Calculated properties

Calculations on YZrGa4 (I-4m2) (pair: Y Zr) with a learned potential yield a minimum MLIP antisite pair formation energy (cells relaxed with the MLIP, not with DFT) of -0.05 eV and a lowest alternative site-ordering energy with the crystal as zero, by MLIP on cells optimised with the MLIP and not DFT (smallest cells, or any cell when clearly below zero) of -7 meV atom⁻¹.
Calculations on WBSe3 (P-3m1) (pair: B W) with a learned potential yield a minimum MLIP antisite pair formation energy (cells relaxed with the MLIP, not with DFT) of 9.42 eV.